Calculated properties

trigonal MgBe7O8(10-12) (P3m1) by r2SCAN meta-GGA (remark: may be polar) => γ_surf 1.1 J/m²
cubic Y4BiSe3(100) (Pm-3m) by r²SCAN+rVV10 => γ_surf 0.6 J/m²
tetragonal HgZnGeS4(100) (I-4) by r2SCAN meta-GGA => γ_surf 0.6 J/m²
monoclinic ScWB4(21-2) (P2/m) by r2SCAN meta-GGA => γ_surf 2.4 J/m²
Mg4V2O9 (P-3c1), (0001) surface by r2SCAN meta-GGA => γ_surf 1.0 J/m²
Ni4GeTe2 (R-3m), (0001) surface, no spin by DFT (PBEsol) => γ_surf 0.1 J/m²
tetragonal HfTi5GaBiH2(100) (P4/mmm) by DFT (PBEsol) => γ_surf 1.6 J/m²
monoclinic Li2Cd3GeTe3Se2S(010) (Cm) by r²SCAN+rVV10 => γ_surf 0.3 J/m²
monoclinic Zn2BeTe3(101) (Cc) by r2SCAN meta-GGA => γ_surf 0.3 J/m²
trigonal Er2Hg3Ga(01-12) (P3m1) by r2SCAN meta-GGA => γ_surf 1.0 J/m²
Mg4HgCd3Zn4As8 (C2/c), (001) surface by r2SCAN meta-GGA => γ_surf 0.5 J/m²
monoclinic Li3MgNiO2F3(30-1) (P2/m) by r2SCAN meta-GGA => γ_surf 0.7 J/m²